DFT results

Formula & Space group & System & Method & Remark & Result \\
\hline
zinc blende CdS & - & Na(i) defect & HSE06 hybrid DFT & a lower state may be missing; this method missed its lab check & highest thermodynamically stable charge state 1 e; lowest thermodynamically stable charge state 0.00 e \\
Ge4Se3S & P-1 & F on Se's site, an ordered alloy, on the 2i site with 3 Ge neighbours at a mean 2.57 Å & HSE06 hybrid DFT & this method missed its lab check & highest thermodynamically stable charge state 1 e; lowest thermodynamically stable charge state -1 e \\
HfZrO4 & P-1 & B(Zr) defect, ordered alloy & r²SCAN with HSE06 band edges & this method missed its lab check & highest thermodynamically stable charge state 3 e; lowest thermodynamically stable charge state -1 e \\
GaAl3P4 & P-43m & Mo on Al's site, an ordered alloy & HSE06 hybrid DFT & - & highest thermodynamically stable charge state 1 e; lowest thermodynamically stable charge state -1 e \\
As2Se3 & C2/m & Mg(As) defect, 4i Wyckoff site, 6 Se neighbours, mean distance 2.68 Å & r²SCAN+rVV10 with HSE06 band edges & this method missed its lab check & highest thermodynamically stable charge state 0.00 e; lowest thermodynamically stable charge state -1 e \\
ZrO2 & Pca21 & Gd on Zr's site & HSE06 hybrid DFT & not checked against measurements & highest thermodynamically stable charge state 1 e; lowest thermodynamically stable charge state -1 e \\
substitutional defect H_S in an unsupported GaS sheet one monolayer thick & - & - & HSE06 hybrid DFT & - & q_max (stable charge states) 1 e; minimum stable charge state -1 e \\
In4AsP3 & P-43m & Zn(i) defect, ordered alloy & HSE06 hybrid DFT & a lower state may be missing; a further charge may be stable; this method missed its lab check & highest thermodynamically stable charge state 2 e; lowest thermodynamically stable charge state 0.00 e \\
wurtzite BeO & P63mc & Cl(i) defect & r²SCAN with HSE06 band edges & a lower state may be missing; a charge may not be stable; the carriers may be the host's own & highest thermodynamically stable charge state 2 e \\
rutile SnO2 & P42/mnm & interstitial B & r²SCAN with HSE06 band edges & a lower state may be missing & highest thermodynamically stable charge state 3 e; lowest thermodynamically stable charge state 0.00 e \\
cubic AlP & - & Y(Al) defect & DD-RSH-CAM & a charge may not be stable & highest thermodynamically stable charge state 2 e \\
ZnInGaO4 & R3m & Mg(i) defect & DD-RSH-CAM & a further charge may be stable; a lower state may be missing; this method missed its lab check & highest thermodynamically stable charge state 2 e; lowest thermodynamically stable charge state 0.00 e \\
CuAu-ordered GaAlAs2 & P-4m2 & Zn on Al's site, an ordered alloy & HSE06 hybrid DFT & not checked against measurements & highest thermodynamically stable charge state 0.00 e; lowest thermodynamically stable charge state -1 e \\
Pb$_2$ZrTiO$_6$ & R3m & cerium incorporated on the lead sublattice, 3a site, CN = 9 (O), d$_{avg}$ = 2.77 Å & HSE06 hybrid DFT & a further charge may be stable; not checked against measurements & highest thermodynamically stable charge state 2 e; lowest thermodynamically stable charge state 0.00 e \\
2H-WSe2 & - & La(W) defect & HSE06 hybrid DFT & not checked against measurements & highest thermodynamically stable charge state 0.00 e \\
β-Ga2O3 & C2/m & N(O) defect, 4i Wyckoff site, 3 Ga neighbours, mean distance 1.87 Å & HSE06 hybrid DFT & not checked against measurements & highest thermodynamically stable charge state 1 e; lowest thermodynamically stable charge state -1 e \\